Compound, Space group, System, Method, Remark, Result, experimental value
RhSbO4, P21/c, "Ti substituting for Sb, 25% Ti", HSE06, "doubtful: the k-mesh, or the interpolation on it, may be too coarse", computed widest gap in the density of states around EF 1.496 eV; total magnetic moment per cell 0.250 μB; highest spin magnetic moment among all atomic sites 0.261 μB, -
tetragonal EuFCl, P4/nmm, -, r2SCAN0, -, computed widest gap in the density of states around EF 3.665 eV; computed occupied-unoccupied gap 3.665 eV; highest spin magnetic moment among all atomic sites 6.664 μB, -
orthorhombic In3Ga4AlAs8, Amm2, -, r2SCAN+D3(BJ), -, computed widest gap in the density of states around EF 0.610 eV; computed occupied-unoccupied gap 0.610 eV, -
zinc-blende ZnSe, -, "Zn-site Ca, sublattice concentration 1/16", r²SCAN, -, computed widest gap in the density of states around EF 1.899 eV; computed occupied-unoccupied gap 1.899 eV, "undoped ZnSe (zincblende, F-43m): band gap = 2.82 eV (direct)"
AgTeO3, P21/m, "As substituting for Te (6-fold site), 1 in 8", r2SCANh, -, computed widest gap in the density of states around EF 2.005 eV; computed occupied-unoccupied gap 0.000 eV; total magnetic moment per cell 1 μB; highest spin magnetic moment among all atomic sites 0.209 μB, -
orthorhombic Ra2MgSb2, Ibam, -, r²SCAN, -, computed widest gap in the density of states around EF 1.079 eV; computed occupied-unoccupied gap 1.079 eV, -
monoclinic BiTe2, C2/m, "Te-site S (site 3 of 4), sublattice concentration 1/24", TASK, -, computed widest gap in the density of states around EF 0.895 eV; computed occupied-unoccupied gap 0.895 eV, -
pyrite-type GeN2, Pa-3, "Ge-site Rh, sublattice concentration 1/16", HISS, -, computed widest gap in the density of states around EF 3.281 eV; computed occupied-unoccupied gap 0.591 eV; total magnetic moment per cell 1 μB; highest spin magnetic moment among all atomic sites 0.455 μB, -
AuCoS2, P2/c, "Ag substituting for Au, 1 in 8", HISS+SOC, -, computed widest gap in the density of states around EF 1.039 eV; computed occupied-unoccupied gap 1.039 eV, -
Ca2Nb2O7, Fd-3m, "Ag substituting for Ca, 1 in 8", HSE06, doubtful, computed widest gap in the density of states around EF 1.775 eV, undoped Ca2Nb2O7 (phase not stated): band gap = 4.3 eV (powder)
Rb2Li2ZrTe4, C2, "neutral Zr-on-Li antisite (site 2 of 2), 36-atom cell", HSE06, -, computed widest gap in the density of states around EF 1.070 eV; computed occupied-unoccupied gap 1.070 eV; total magnetic moment per cell 1 μB; highest spin magnetic moment among all atomic sites 0.237 μB, -
orthorhombic Cs2LiPO4, Cmc21, "Li-site Mg, sublattice concentration 1/4", HSE06, -, computed widest gap in the density of states around EF 4.271 eV; computed occupied-unoccupied gap 0.960 eV; total magnetic moment per cell 1 μB; highest spin magnetic moment among all atomic sites 0.041 μB, -
cubic CaGd2O4, Fd-3m, -, PBE0, -, computed widest gap in the density of states around EF 5.912 eV; computed occupied-unoccupied gap 5.912 eV; highest spin magnetic moment among all atomic sites 6.931 μB, -
orthorhombic Cd2HgZnTe4, Pmm2, "neutral Zn monovacancy, supercell size: 32 atoms", HSE06, -, computed widest gap in the density of states around EF 1.109 eV, -
monoclinic HgZn2Te3, Cm, "Te-site Se (site 1 of 6), sublattice concentration 1/18", r2SCAN+D4, -, computed widest gap in the density of states around EF 0.896 eV; computed occupied-unoccupied gap 0.896 eV, -
Ca3C3Cl2, Cmcm, "B substituting for C (4-fold site), 8.33% B", HSE06, "doubtful: a hybrid seldom loses a moment, so this one has probably kept a false state from its start", computed widest gap in the density of states around EF 1.728 eV; computed occupied-unoccupied gap 0.000 eV; total magnetic moment per cell 0.000 μB; highest spin magnetic moment among all atomic sites 0.000 μB, -
monoclinic Cd2ZnTe3, Cc, -, MS1, -, computed widest gap in the density of states around EF 1.042 eV; computed occupied-unoccupied gap 1.042 eV, -
monoclinic Zn6STe5, Pm, -, DD-RSH-CAM+SOC, -, computed widest gap in the density of states around EF 1.760 eV; computed occupied-unoccupied gap 1.760 eV, -
monoclinic Cd8Se5Te3, Pm, -, AM05, -, computed widest gap in the density of states around EF 0.277 eV; computed occupied-unoccupied gap 0.277 eV, -
triclinic PbFe2P4O14, P-1, "neutral O monovacancy (site 5 of 7), supercell size: 42 atoms", DD-RSH-CAM, not the ground state, computed widest gap in the density of states around EF 4.783 eV; computed occupied-unoccupied gap 4.783 eV; total magnetic moment per cell 20 μB; highest spin magnetic moment among all atomic sites 4.452 μB, -
cubic NaCaIrH6, F-43m, "neutral Ir monovacancy, supercell size: 72 atoms", r2SCAN+D3(BJ)-ATM, "doubtful: the moment doesn't fit the electron count, so bands are partly filled on this k-mesh", computed widest gap in the density of states around EF 3.092 eV; computed occupied-unoccupied gap 0.000 eV, -
Al7P2AsSb4, R3m, "Si substituting for Sb (site 1 of 4), 1 in 16", HSE06, "doubtful: differences from other cells or methods may come from unequal k-meshes, smearings or other settings", computed widest gap in the density of states around EF 0.949 eV, -
rhombohedral Ca2BiI, R-3m, -, LDA, -, computed widest gap in the density of states around EF 0.680 eV; computed occupied-unoccupied gap 0.680 eV, -
As2Te3, P-1, "Si substituting for As, 1 in 14", HSE06+D3(BJ), -, computed widest gap in the density of states around EF 0.387 eV; computed occupied-unoccupied gap 0.000 eV, undoped As2Te3 (C2/m): band gap = 1.0 eV (298 K)